{"formula": "amorphous SiO2 with 4.1 OH per nm²", "case": "reaction O-H* + HfCp2Me2 → O-Hf(C5H5)2Me* + CH4 (HfCp2Me2 = bis(cyclopentadienyl)dimethylhafnium) at a full inhibitor layer of bis(dimethylamino)dimethylsilane (bound by SiMe2(NMe2)2 + H* → SiC4H12N* + C2H7N; 2.1 per nm²), less one molecule per cell,, 1.45 nm² cell, gas at 10 Pa", "xc": "transition-state theory on HSE06-D3(BJ)//r²SCAN+rVV10", "remark": "not checked against measurements; one patch of a glass that a learned potential made; the reference layer relaxed to a lower form; the slab has a lower form; with estimated vibrations", "Arrhenius parameter Ea for the rate constant from the adsorbed state at 250 °C [eV]": 0.80, "lg(k/s⁻¹) for the reaction starting from the adsorbed state, 250 °C": 4.7, "log10 of the rate constant of the reverse reaction in s⁻¹ at 250 °C": -9.7, "log10 of the rate coefficient for desorption of the gaseous product in s⁻¹ at 250 °C": 12.7, "log10 γ (γ = reaction probability per collision) at 250 °C": -5.2}